Calculated properties

orthorhombic Ni3Sb, (010) surface plane, a half layer of Ni termination above NiSb by DFT (r2SCAN) → surface energy per unit area 1.58 J/m2
ZnSrF4 (I41/a), (112) surface plane, F termination above 2 F by DFT (r2SCAN) → surface energy per unit area 0.58 J/m2
bismuth(III) sulfide (R-3m), (0001) surface plane, S termination above Bi by r2SCAN+rVV10 → surface energy per unit area 0.14 J/m2
kotoite-type cadmium orthoborate, (011) surface plane, O termination above CdO by DFT (r2SCAN) → surface energy per unit area 0.65 J/m2